Q: What does r²SCAN+rVV10 give for the (21-30) 180° domain wall in wurtzite CuBr (array of kinks spaced 2.5 cells apart on an IDB*, wall moves as the kinks move, -3% equibiaxial strain in the (0001) plane) (remark: this method missed its lab check)?
A: The expansion normal to the domain wall is -24 pm.